DFT results

[r²SCAN on HSE06 geometries] HfSiO4 (space group I41/amd), F on O's site next to Ti on Hf's site, charge -1, spin 1, about Cs symmetry, nucleus: Ti with 7 O at 2.11 to 2.36 Å, part of the defect and with the most spin (remark: transition-metal guests' couplings missed their lab check; much of the isotropic part may be the PAW potential's error; the orbital term is left out, and may be large; in a test radical the isotropic part was over 25% off the all-electron value): isotropic hyperfine parameter a for ⁴⁷Ti = 22.2 MHz
[PBEsol on HSE06 geometries] monoclinic zirconia (space group #14), F_O-Ti_Zr, charge -1, spin 1, on the O site with 3 Zr at a mean 2.09 Å, about C1 symmetry, nucleus: Ti with 6 O at 2.14 to 2.29 Å and 1 F at 2.20 Å, part of the defect and with the most spin (remark: transition-metal guests' couplings missed their lab check; much of the isotropic part may be the PAW potential's error; the orbital term is left out, and may be large): isotropic hyperfine parameter a for ⁴⁷Ti = 27.7 MHz
[PBEsol on HSE06 geometries] tetragonal strontium titanate (space group #140), F_O-Mg_Ti, charge 0, spin 1/2, on the O site with 4 Sr and 2 Ti at a mean 2.49 Å, about C1 symmetry, nucleus: Ti with 6 O at 1.85 to 2.09 Å, 2.02 Å from the atom with the most spin (remark: this charge is never the stable one; some of the distortion may be the host's own): isotropic hyperfine parameter a for ⁴⁷Ti = 2.44 MHz, axial component of the ⁴⁷Ti hyperfine tensor, (A∥ − a_iso)/2 = -0.12 MHz, quadrupole coupling constant eQV_zz/h for titanium-47 = 17.5 MHz, integrated spin magnetization in the atom's Voronoi volume = -0.022 electrons
[DD-PBE0 on HSE06 geometries] wurtzite aluminum nitride, point defect Ti_Al, charge 0, spin 1/2, about Cs symmetry, nucleus: Ti with 4 N at 1.96 to 2.06 Å, part of the defect and with the most spin (remark: transition-metal guests' couplings missed their lab check; much of the isotropic part may be the PAW potential's error; the orbital term is left out, and may be large): isotropic hyperfine parameter a for ⁴⁷Ti = 35.6 MHz